DFT results

C2SiTi2W (space group P3m1, #156), neutral silicon-on-tungsten antisite (Si(W)) (3-fold site), 48-atom cell | r²SCAN+D3(BJ)+SOC | density of states within about 0.4 eV of the Fermi level 0.347 states/eV per atom
Pd7Si2Y (space group I4/mmm, #139), neutral silicon-site vacancy (V(Si)), 30-atom cell | SCAN+rVV10 | density of states within about 0.4 eV of the Fermi level 0.279 states/eV per atom
Ca2InNi4Sb3 (space group P-4m2, #115), neutral nickel-site vacancy (V(Ni)) (site 1 of 3), 30-atom cell | DFT-HSE06 | density of states within about 0.4 eV of the Fermi level 0.404 states/eV per atom
Al2CaLaSi2 (space group P-3m1, #164) | DFT-HSE06 | density of states within about 0.4 eV of the Fermi level 0.336 states/eV per atom
Ru5Sn7 (space group I4mm) | DFT-PBEsol | density of states within about 0.4 eV of the Fermi level 0.704 states/eV per atom
Ca3LaPt8 (space group P3m1, #156), neutral platinum-site vacancy (V(Pt)) (site 1 of 4), 36-atom cell | DFT-HSE06 | density of states within about 0.4 eV of the Fermi level 0.403 states/eV per atom
NOSc2 (space group R-3m, #166) | DFT-r2SCAN | density of states within about 0.4 eV of the Fermi level 0.257 states/eV per atom
ordered Ta0.375Nb0.625N (space group P3m1, #156), nitrogen-site oxygen (O(N)) (site 6 of 8), 12.5% O | TPSS | density of states within about 0.4 eV of the Fermi level 0.207 states/eV per atom
O2Sc5 (space group C2/c, #15) | DFT-PBEsol | density of states within about 0.4 eV of the Fermi level 1.057 states/eV per atom | shear modulus (Hill average) 57.87 GPa | Young's modulus (Hill average) 146.0 GPa | Poisson's ratio (Hill average) 0.262
Cu2MgY (space group Fm-3m, #225), yttrium-site lanthanum (La(Y)), 1 in 8 | DFT-r2SCAN | density of states within about 0.4 eV of the Fermi level 0.624 states/eV per atom
B2 CaPd, neutral boron interstitial (B(i)), 32-atom cell | DFT-PBEsol | density of states within about 0.4 eV of the Fermi level 0.412 states/eV per atom
FeIr2Mg (space group Fm-3m, #225), neutral iron-site vacancy (V(Fe)), 32-atom cell | DFT-PBEsol | density of states within about 0.4 eV of the Fermi level 0.715 states/eV per atom | spin polarisation near the Fermi level 39.72 % | net spin moment of the cell 26.46 μB | largest spin moment on one atom 3.054 μB
AgRh2Sr6 (space group P-31m, #162) | SOGGA | density of states within about 0.4 eV of the Fermi level 0.585 states/eV per atom
AuPdTi6 (space group Pm-3, #200) | DFT (LDA) | density of states within about 0.4 eV of the Fermi level 1.272 states/eV per atom
CoMo5Ta6 (space group Immm, #71) | DFT (LDA) | density of states within about 0.4 eV of the Fermi level 0.644 states/eV per atom
Co2HfCSi (space group Cmcm), neutral O interstitial, 30-atom cell | HSE12s | density of states within about 0.4 eV of the Fermi level 0.433 states/eV per atom